First-principles data

| Compound | Symmetry | System | Method | Density of states within about 0.2 eV of the Fermi level [states/eV per atom] |
|---|---|---|---|---|
| WTaAs3 | C2/m | (100) surface, 11.0 Å film | r2SCAN+SOC | 0.524 |
| Ir4Ti4Zr5 | I4/m | (110) facet, 14.9 Å film | HSE06 | 0.531 |